Task: estimate the PBEsol+DMFT result for RuGe [No. 221].
Answer: largest long-lived d-shell local moment in the paramagnetic state 0.000 μ_B, max. d-shell μ_inst 1.444 μ_B and m*/m_band 1.089

Q: What does r2SCAN+D3(BJ) give for Hf₂PSe₂ [No. 166] (remark: without LO-TO splitting)?
A: The highest-frequency Γ mode without LO–TO splitting is 378 1/cm.

Task: estimate the r2SCAN result for ordered Ni₂Sn₀.₅Si₀.₅O₄ [No. 216] (under 4 GPa).
Answer: maximum atom-resolved spin moment 1.666 μ_B

Task: estimate the PBEsol result for ordered Ba₀.₂₅Ca₀.₇₅Ge₂ [No. 155] (fixed BaCa₃Si₈ cell).
Answer: calculated energy band gap 0.00 eV

Task: estimate the rVV10 result for C₃FN [No. 11] (remark: without LO-TO splitting).
Answer: highest-frequency Γ mode without LO–TO splitting 2337 1/cm

Task: estimate the PBEsol result for In4AsP3 [Cm] (remark: without LO-TO splitting).
Answer: highest-frequency Γ mode without LO–TO splitting 318 1/cm

Task: estimate the PET-MAD-S 1.6 (machine-learned potential) result for KIrS₂ [No. 164].
Answer: incompressibility 69 GPa

Q: What does PBEsol give for TiRuAuPt [No. 47]?
A: The lowest zone-center optical phonon frequency (negative if imaginary) is 94.60 1/cm, the λep is 0.327 and the mean free path le of conduction electrons at room temperature is 5.820 nm.

Task: estimate the HSE06 result for ordered Cs₀.₅Rb₀.₅HgBi [No. 99].
Answer: V/N 38.9 Å^3/atom

Task: estimate the MACE-MPA-0 (machine-learned potential) result for LaRuNiP2 [I-4m2].
Answer: V/N 17.1 Å^3/atom

Task: estimate the PET-OMat-S (machine-learned potential) result for Ti₆TaMoGe₄ [No. 12] (remark: without LO-TO splitting).
Answer: highest-frequency Γ mode without LO–TO splitting 307 1/cm

Q: What does HSE06 give for cubic Hf3N4 [I-43d] (+1.5% uniaxial strain along [110])?
A: The ρ_calc is 13.00 g/cm3, the mean nearest-neighbour distance is 2.187 Å, the d_min(Hf–first shell) is 2.183 Å, the longest Hf bond length in the first coordination shell is 2.524 Å and the average strain perpendicular to the loading direction is -0.379 %.
Experimentally, unstrained Hf3N4 (cubic (c-Hf3N4), I-43d) has a density of 13.06 g/cm³.

Task: estimate the PBEsol result for RbK₂Bi [No. 225] (remark: without LO-TO splitting).
Answer: highest-frequency Γ mode without LO–TO splitting 108 1/cm

Q: What does HISS+SOC give for ordered Ga₀.₇₅Al₀.₂₅As₀.₇₅P₀.₂₅ [No. 160]?
A: The calculated energy band gap is 1.93 eV.

Q: What does PBEsol give for CaZnVO₄ [No. 74]?
A: The incompressibility is 96 GPa.

Q: What does MACE-MPA-0 (machine-learned potential) give for ZrNiSi [P-62m]?
A: The formation energy from the elements is -0.84 eV per atom.

Task: estimate the r2SCAN result for RuO₂ (ruthenium dioxide) [No. 136].
Answer: product of resistivity and electron mean free path along the c direction 14.72 10⁻¹⁶ Ω m²

Task: estimate the HSE06 result for W₅Mo₄ [No. 139].
Answer: calculated energy band gap 0.00 eV

Task: estimate the PBEsol result for ordered Mg₀.₂₅Cd₀.₂₅Zn₀.₅Te [No. 38].
Answer: V/N 32.4 Å^3/atom

Task: estimate the PET-OMat-S (machine-learned potential) result for AlB₂PAs₂ [No. 44] ([010] axis strained uniaxially by +1%).
Answer: energy relative to the unstrained structure 0.982 meV per atom and σ_uniaxial (tensile > 0) 1.990 GPa

Task: estimate the PBEsol result for Mg₂AuAg [No. 225].
Answer: V/N 17.4 Å^3/atom

Q: What does PBEsol give for ordered HgS₀.₂₅Se₀.₂₅Te₀.₅ [No. 166] (under 1.5 GPa)?
A: The V/N is 23.8 Å^3/atom.

Q: What does HSE06 give for Y₂Si [No. 166]?
A: The lowest zone-center optical phonon frequency (negative if imaginary) is 132.9 1/cm.

Q: What does HSE06 give for VTaNb [No. 107]?
A: The lowest zone-center optical phonon frequency (negative if imaginary) is 145.0 1/cm.